Relaxed structures from a DFT study of SiHCl3 adsorbed on bare wurtzite ZnO(10-10)

They can include metastable forms and reference structures, such as a clean host or a free molecule. Learned potentials proposed many of the starting structures, and made any amorphous part.

A slab (Cl3HO64SiZn64), relaxed in r2SCAN+rVV10 with the first 64 atoms held:
133
Lattice="12.9027 0 0 0 10.3924 0 0 0 30" pbc="T T F"
O 1.611 1.972 5
O 4.837 1.972 5
O 8.062 1.972 5
O 11.288 1.972 5
O 1.611 7.168 5
O 4.837 7.168 5
O 8.062 7.168 5
O 11.288 7.168 5
Zn 1.607 0.163 5.344
Zn 4.833 0.163 5.344
Zn 8.059 0.163 5.344
Zn 11.284 0.163 5.344
Zn 1.607 5.359 5.344
Zn 4.833 5.359 5.344
Zn 8.059 5.359 5.344
Zn 11.284 5.359 5.344
Zn 3.224 2.578 5.815
Zn 6.45 2.578 5.815
Zn 9.675 2.578 5.815
Zn 12.901 2.578 5.815
Zn 3.224 7.774 5.815
Zn 6.45 7.774 5.815
Zn 9.675 7.774 5.815
Zn 12.901 7.774 5.815
O 3.22 4.541 5.964
O 6.446 4.541 5.964
O 9.671 4.541 5.964
O 12.897 4.541 5.964
O 3.22 9.737 5.964
O 6.446 9.737 5.964
O 9.671 9.737 5.964
O 12.897 9.737 5.964
O 0.003 1.941 7.765
O 3.228 1.941 7.765
O 6.454 1.941 7.765
O 9.68 1.941 7.765
O 0.003 7.137 7.765
O 3.228 7.137 7.765
O 6.454 7.137 7.765
O 9.68 7.137 7.765
Zn -0.001 5.179 7.878
Zn 3.225 5.179 7.878
Zn 6.45 5.179 7.878
Zn 9.676 5.179 7.878
Zn -0.001 10.376 7.878
Zn 3.225 10.376 7.878
Zn 6.45 10.376 7.878
Zn 9.676 10.376 7.878
Zn 1.616 2.556 8.675
Zn 4.841 2.556 8.675
Zn 8.067 2.556 8.675
Zn 11.293 2.556 8.675
Zn 1.616 7.752 8.675
Zn 4.841 7.752 8.675
Zn 8.067 7.752 8.675
Zn 11.293 7.752 8.675
O 1.612 4.53 8.758
O 4.838 4.53 8.758
O 8.064 4.53 8.758
O 11.289 4.53 8.758
O 1.612 9.726 8.758
O 4.838 9.726 8.758
O 8.064 9.726 8.758
O 11.289 9.726 8.758
O 11.284 1.944 10.547
O 1.629 7.127 10.544
Zn 4.866 0.001 10.615
O 8.084 1.949 10.594
O 1.631 1.951 10.55
O 4.806 1.975 10.6
Zn 4.837 5.142 10.644
Zn 8.071 5.144 10.65
Zn 11.269 5.147 10.634
Zn 1.634 5.166 10.61
O 4.837 7.12 10.562
O 8.066 7.127 10.56
O 11.288 7.12 10.564
Zn 1.606 10.379 10.619
Zn 8.073 10.364 10.646
Zn 11.262 10.371 10.619
Zn 0.007 2.604 11.432
Zn 0.016 7.738 11.441
Zn 3.223 7.794 11.431
Zn 6.452 7.782 11.437
Zn 9.678 7.779 11.449
Zn 6.454 2.58 11.468
Zn 9.719 2.558 11.539
O 0.024 4.575 11.531
O 12.893 9.69 11.451
O 3.239 9.755 11.49
Zn 3.174 2.572 11.556
O 3.207 4.545 11.586
O 6.447 4.54 11.555
O 9.679 4.522 11.558
O 6.45 9.746 11.553
O 9.678 9.741 11.572
O 12.879 1.895 13.209
O 6.462 7.131 13.349
O 9.665 7.084 13.346
O 3.173 7.212 13.34
Zn 12.749 10.323 13.315
O 6.423 1.963 13.4
Zn 3.248 5.242 13.433
Zn 12.858 5.184 13.392
O 0.075 7.171 13.373
Zn 3.338 10.352 13.373
Zn 9.693 0.001 13.536
O 3.165 1.962 13.482
O 9.773 1.97 13.47
Zn 9.693 5.101 13.518
Zn 6.469 5.16 13.502
Zn 6.455 10.38 13.507
Zn 8.095 2.708 14.003
Zn 4.799 2.786 14.036
Zn 4.842 7.912 13.974
Zn 11.288 7.859 13.966
Zn 8.082 7.955 13.962
Zn 1.613 8.09 14.156
O 1.596 9.994 14.185
Zn 11.46 2.676 14.303
O 8.061 4.531 14.322
O 4.812 4.618 14.303
O 11.336 4.564 14.306
O 4.849 9.731 14.319
O 11.282 9.671 14.308
O 8.066 9.764 14.311
Zn 1.494 1.727 14.45
O 1.604 4.779 14.5
Si 1.515 5.073 16.073
Cl 0.067 2.096 16.175
Cl 2.003 7.137 16.388
H 0.191 4.978 16.68
Cl 2.929 4.063 17.127
